First-principles data

With PBEsol, we obtain for a Se dopant on an O site (SeO) (site 1 of 8) in monoclinic TiNb2HfO8 (space group Pm, no. 6) (1 in 16) (remark: doubtful: the average over energy may be far from the value at the Fermi level itself, and can even change the other way) a DOS within ~0.4 eV of E_F of 0.352 states/eV per atom.
With vdW-DF3-opt2, we obtain for the neutral Zr vacancy (VZr) in cubic ZrSc3O (space group Pm-3m, no. 221) (40-atom cell) a DOS within ~0.4 eV of E_F of 1.202 states/eV per atom.
With PBEsol+DMFT, we obtain for a neutral Mn-on-Pd antisite in MnPdCu4 (space group F-43m) (24-atom cell) a maximum PM-phase persistent d-shell moment of 3.860 μB and a largest instantaneous d-shell magnetic moment of 3.947 μB.
Calculations on a Bi dopant on a Te site (BiTe) (site 1 of 2) in monoclinic In2Li2STe3 (space group C2, no. 5) (1 in 12) with WC yield a net μ_spin per cell of 1 μB and a largest single-site spin moment (m_max) of 0.584 μB.